First-principles data

According to PBEsol on r2SCAN+rVV10 geometries, MgO in the rock-salt structure ((111) film at +2% biaxial strain, space group R-3m, pseudocubic axes a ≤ b ≤ c) (remark: this method missed its lab check) has an ε∞,aa of 3.20, an electronic dielectric constant ε∞ along b of 3.20 and an optical permittivity ε∞ along c of 3.20.